DFT results

When a C atom (in C3H7Cl2HfO; bonded to 3 H and C; one of 2 alike) of the adsorbed product of the step O-HfCl3* + iPrOH → O-HfCl2(OiPr)* + HCl (earlier: HfCl4 binds at O-H and loses Cl as HCl) on SiO2(101) (α-cristobalite, single SiOH: 4.9 nm⁻²) (0.61 nm⁻² coverage) is calculated with HSE06 ΔSCF on r2SCAN+rVV10 geometries (remark: not checked against measurements; the product may have lower forms), the C 1s core-level shift (CLS) relative to C bonded to 3 H and C in gas-phase iPrOH, averaged over 2 such atoms is -0.66 eV.
When a C atom (in C12H30HfN3; bonded to 2 H, N and C; one of 6 alike) of the adsorbed product of the step O-H* + Hf(NEt2)4 → O-Hf(NEt2)3* + HNEt2 on hydroxylated α-Al2O3(0001) termination with 15.3 μ-OH/nm² (0.73 nm⁻² coverage) is calculated with HSE06 ΔSCF on r2SCAN+rVV10 geometries (remark: not checked against measurements; the product may have lower forms), the core-level C 1s binding-energy shift (relative to C bonded to 2 H, N and C in gaseous Hf(NEt2)4, a mean over 8 such atoms) is -1.53 eV.
When a C atom (in C6H6N; bonded to H and 2 C; one of 4 alike) of reacted aniline (split into C6H6N (on Si) and H (on N)) on clean β-Si3N4(10-10) slab (0.76 nm⁻² coverage) is calculated with PBEsol ΔSCF on r2SCAN+rVV10 geometries (remark: not checked against measurements; other products may be lower; less sure, as electrons probably drifted into a level that the hole pulls down), the core-level C 1s binding-energy shift (relative to C bonded to H and 2 C in gaseous aniline, a weighted mean over 5 such atoms) is 0.97 eV.
When a C atom (bonded to 3 H and C) of intact adsorbed butanal on hydroxylated monoclinic ZrO2(-111) surface (4.5 bridging OH/nm²) (0.75 nm⁻² coverage) is calculated with HSE06 ΔSCF on r2SCAN+rVV10 geometries (remark: not checked against measurements; a bond of the surface opens), the core-level C 1s binding-energy shift (relative to C bonded to 3 H and C in gaseous butanal) is -0.83 eV.
When a C atom (in CH3; bonded to 3 H, and to Si of the surface) of reacted CH2 (turned into CH3 (with H from the slab, on Si)) on hydrogen-terminated silicon (111) with one hydrogen atom on each outermost silicon atom (0.87 nm⁻² coverage) is calculated with HSE06 ΔSCF on r2SCAN+rVV10 geometries (remark: not checked against measurements; other products may be lower), the XPS chemical shift of C 1s vs. C bonded to 4 H in CH4(g) is -2.09 eV.
When a C atom (in C2H6N; bonded to 3 H and N; one of 2 alike) of the adsorbed product of the step Hf(NMe2)4 → Hf(NMe2)3* + NMe2* on clean (-111)-oriented monoclinic HfO2 surface (0.76 nm⁻² coverage) is calculated with PBEsol ΔSCF on r2SCAN+rVV10 geometries (remark: not checked against measurements; the product may have lower forms), the C 1s binding-energy shift relative to gas-phase Hf(NMe2)4 (C bonded to 3 H and N), averaged over 8 atoms of this kind is -0.99 eV.
We ran RPBE ΔSCF on r2SCAN+rVV10 geometries on a C atom (in C14H17Ru; bonded to H, 2 C and Ru; one of 7 alike) of the adsorbed product of the step Ru(EtCp)2 → C14H17Ru* + H* (Ru(EtCp)2 dissociates at a C-H bond of an ethyl's CH3) on Ru(0001), with a quarter layer of O in hcp hollows (2×2) (coverage 0.99 per nm²) (remark: not checked against measurements; the product may have lower forms) and found that its core-level C 1s binding-energy shift (relative to C bonded to H, 2 C and Ru in gaseous Ru(EtCp)2, the lower in binding energy of 2 such, after adding the adsorbate-free surface's work function) is -0.31 eV.
When a C atom (bonded to 1 H at 1.08 Å and 3 C at 1.62 to 1.66 Å; 1.2 Å from the defect's centre; 0.9 Å into the 4H-SiC from the interface at the Si face (0001) of 4H-SiC) at a regular C-C bond with added 2 F (charge -2; 0.2 Å into the amorphous SiO2 from the interface at the Si face (0001) of 4H-SiC) in a stack of model 4 of a 4H-SiC slab with SiO2-covered polar surfaces is calculated with PBEsol ΔSCF on HSE06 geometries (remark: atoms' shifts narrowly missed their lab check; one small model of the interface; the passivant doesn't stay bonded at the defect), the C 1s binding energy shift with respect to the same atom without the defect is -1.26 eV, the C 1s initial-state shift referenced to the same atom without the defect is -1.26 eV and the final-state component of the C 1s CLS vs. the same atom in the defect-free cell is 0.00 eV.